First-principles data

[HSE06 on r2SCAN geometries] amorphous In-Ga-Zn oxide (In:Ga:Zn = 4:1:1), O atom (bonded to 2 Ga and 1 Zn; 3.42 Å from the defect) at an O vacancy holding one H (charge +1; as H on metal; the missing O was bonded to 2 In, 1 Ga and 1 Zn; nearest metals Ga at 1.6 Å, Zn at 2.1 Å, In at 2.4 Å, In at 2.5 Å and Ga at 3.2 Å) (remark: such values missed their lab check; a learned potential made the glass): C_Q (e²qQ/h) of ¹⁷O = 5.44 MHz
[r2SCAN on HSE06 geometries] ordered Hf₀.₅Zr₀.₅O₂ [Pc], substitutional Y on the Zr site paired with a H interstitial defect (Y_Zr–Hᵢ), polar orthorhombic phase, Hf and Zr in alternate (001) planes, charge -1, spin 1/2, about C1 symmetry, nucleus: Zr with 7 O at 2.05 to 2.25 Å, 3.53 Å from the atom with the most spin (remark: hardly checked against measurements for such a metal; this charge is never the stable one; much of the isotropic part may be the PAW potential's error; the isotropic part is numerically unsure by about 3 MHz; the orbital term is left out, and may be large; the isotropic part lacks core polarization; in a test radical the isotropic part was over 25% off the all-electron value): ⁹¹Zr Fermi contact term A_iso = -9.60 MHz
[ωB97M(2) with measured sublimation enthalpies] reaction Cu(P(CH3)3)Cp(g) + 1/2 Al(C2H5)3(g) → Cu(s) + 1/2 Al(C2H5)2Cp(g) + 1/2 CpH(g) + P(CH3)3(g) + 1/2 C2H4(g) (remark: the same calculation in ωB97M-V missed its lab check): change in enthalpy on reaction, ΔH, at 298 K = 0.51 eV
[RPBE on r2SCAN geometries] dimerized Si₀.₅Ge₀.₅(100) (2×1) with one Cl adsorbed on every dimer atom, one impact of a neutral 15 eV Ar atom, incident normally, aim point 0.1 Å from the uppermost atom, Cl, path passing Cl 2.0 Å above the top at 0.10 Å and Ge at the top at 0.75 Å, slab at 0 K, at the instant the projectile feels the largest force (remark: not checked against measurements; one trajectory, not a mean): PE vs. resting slab + distant projectile = 8.63 eV
[r2SCAN+rVV10] (101) surface of α-cristobalite SiO₂ with 4.9 Q³ silanols/nm², band of the O-H stretch of OH bonded to La (one mode per cell) at the reacting site after the step La-O-H* + HfCl4 → La-O-HfCl3* + HCl (earlier: LaCp3 binds at O-H and loses Cp as CpH, then H2O replaces the grafted group's Cp with OH, releasing CpH (twice)), simulation cell of 1.6 nm² (remark: the product may have lower forms): avg. bond length (stretching bonds) = 0.958 Å, interatomic force constant along the bond axis, from the Cartesian Hessian = 51.2 eV/Å²
[HSE06 on r2SCAN geometries] amorphous In-Zn-O with In:Zn = 5:1, Zn atom (bonded to 4 O at 1.97 to 2.11 Å), quenched structure 5, no defects (remark: such values missed their lab check; a learned potential made the glass): ⁶⁷Zn quadrupole coupling constant (C_Q) = 23.9 MHz
[r2SCAN + one-dimensional multiphonon theory with HSE06 coupling] cubic diamond (carbon), Si-vacancy complex (Si_C–V_C), net spin moment: 2 μB for charge 0, 1 μB for charge -1 (remark: from an extrapolated curve; other routes probably dominate; such values missed their lab check badly, and real capture can be far faster): hole capture cross section by direct multiphonon emission at 300 K for the defect in charge state -1 = 7.7e-21 cm²
[PBE0-D3(BJ)//ωB97X-D3(BJ)] gaseous Mn(CF3)(CO)5, name: pentacarbonyl(trifluoromethyl)manganese (remark: not checked against measurements; the double hybrid and the other functionals disagree): vertical IP = 9.22 eV, AIE = 8.85 eV
[r2SCAN] Sn on Mo's site in amorphous MoN, mean over sites (remark: not checked against measurements; a learned potential made the glass): substitution energy relative to bulk Sn and bulk Mo = 2.79 eV
[HSE06 on r2SCAN geometries] gallium arsenide [F4̄3m], periodically ordered alloy containing 1 Mn_Ga per 8 Ga lattice sites, F4̄3m Ga₇MnAs₈ cell, zero net charge, (111)[112̄] shear deformation with all other strains free to relax (remark: on a coarse k-mesh that may miss the band edges): bandgap between the highest occupied and lowest unoccupied states at the maximum of the r2SCAN stress–strain curve (zero if the guest species contributes free carriers) = 0.00 eV
[r2SCAN+rVV10] SrZrO₃ in the perovskite structure with 1 H_i and 1 Zr-site In per 8 f.u., lowest-energy configuration found, zero stress, space group P1, pseudocubic axes with a ≤ b ≤ c (remark: not checked against measurements; includes local shifts around the defects): average a-axis polar displacement of zirconium atoms = 0.008 Å, site-averaged Zr polar displacement δb = 0.005 Å, average polar displacement of Zr along c = 0.022 Å
[ωB97M-V/SMD//B3LYP-D4 with 12 explicit outer waters] [Ru(C₃H₂O₄)(OH)(H₂O)₄]⁻ in aqueous solution, octahedral, singlet, ligand bound by 1 carboxyl O; ligand, in any protonation state: malonate: sum of IAO charges on the outer-shell water molecules = -0.30 e
[RPBE] fcc Rh Σ3(111)[11̄0] symmetrical tilt grain boundary with Ta solute, Γ = 1/0.75 atoms/nm² (remark: only its sign in r2SCAN was checked against measurements): Rice-Wang ΔW_sep per solute, most favorable free-surface site on either side of the fracture (< 0 embrittling) = -0.31 eV
[HSE06 (relaxed in HSE06)] F on O's site in amorphous Ga-Zn oxide (Ga:Zn = 2:1) (remark: a learned potential made the glass; not checked against measurements): σ of ε(+1/-1) over sites = 0.24 eV
[PBEsol (partly with r2SCAN force constants) + T-matrix] 3C-SiC [F-43m], interstitial Ta, charge +3 (remark: not checked against measurements; the defect's scattering is probably a little low; a charged defect's resonance can depend on the cell's size; from a small supercell, whose images affect the defect strongly; rough, as a distortion around the defect is nearly unstable): lowest resonant phonon-scattering frequency, sharp or broad, from the scattering phase shifts = 2.6 THz
[HSE06-D3(BJ)//r2SCAN+rVV10] chlorinated m-HfO₂(1̄11), Cl areal density 9.2 × 10¹⁴ cm⁻², reaction Hf(NH2)3* + Cl* + NH3(g) → Hf(NH2)4* + HCl(g) at a top Hf atom (originally bonded to 4 O and 3 Cl), cell area 1.31 nm² (remark: not checked against measurements; includes the strain of a crowded layer; may include a rearrangement of the surface): reaction energy of the ligand's uptake = 0.62 eV